DFT results

At the PBE+D3 level, HfAg in P4/nmm shows an E<sub>f</sub> of -0.13 eV/atom.